Calculated properties

crystal	symmetry	system	theory	minimum P–Se interatomic distance in charge state +3 [Å]	P displacement from the ideal lattice site, charge state +3 [Å]	minimum P–Se interatomic distance in charge state +2 [Å]	P displacement from the ideal lattice site, charge state +2 [Å]	minimum P–Zn interatomic distance in charge state +1 [Å]	P displacement from the ideal lattice site, charge state +1 [Å]
ZnMgSe2	P-4m2, #115	phosphorus replacing selenium, an ordered alloy	HSE06	2.30	1.92	2.27	1.20	2.37	0.69